Simulation summary

Crystal & Space group & Case & Functional & Remark & Result \\
\hline
SrPd₂Sb & Pmmn, orthorhombic & - & DFT (PBEsol) & - & atomic volume 23.0 Å^3/atom \\
HfTiGe & P4/nmm & neutral Ti-on-Hf antisite, 24-atom cell, from the pure elements & PET-OMat-S (machine-learned potential) & - & defect formation energy 0.33 eV \\
HfGa2-type TiAl₂ & - & Ta(Ti), 1-in-8 replacement & MS1 & doubtful: it includes the strain energy of another functional's geometry & substitutional energy 0.60 eV \\
Ti₄Si₂CN & P3̄m1, trigonal & Ga(Si), 1-in-8 replacement & MACE-MPA-0 (machine-learned potential) & - & substitutional energy 0.12 eV \\
NbRh & P2/m, monoclinic & - & DFT (r2SCAN) & - & a-axis length 4.868 angstrom; unit-cell edge length b 2.836 angstrom; c-axis length 7.023 angstrom \\
(100) Pd₈AgTe₂ surface & C2/m, monoclinic & 13.8 Å thick film & DFT (PBEsol) & - & work function 4.71 eV \\
(001) Ta₅Ru₆Pt surface & Immm, orthorhombic & 12.7 Å thick film & DFT (PBEsol) & - & N(E) within ~0.2 eV of EF 0.665 states/eV per atom \\
Ba3LaO4 & Pmn21 & (010) surface, 7.6 Å film & DFT (r2SCAN) & - & N(E) within ~0.2 eV of EF 0.278 states/eV per atom \\